DFT results

Task: estimate the r2SCAN+rVV10 result for the etch step *GaBr + HBr(g) → *GaBr-Br + H (on 1 As), where Br is shared with Ga (HBr splitting its H-Br bond; once the site has reacted with 1 HBr) on clean GaAs(110) surface (supercell cross-section 1.35 nm²) (remark: the molecule first splits at other atoms; the saddle covers only a later part of the step; charges from the smooth valence density).
Answer: Bader charge of the reacting Ga atom at the transition state 1.02 e, Bader charge of the reacting As atom at the transition state -0.24 e, Bader charge of the reacting Br atom at the transition state -0.58 e and Bader charge of the reacting H atom at the transition state -0.19 e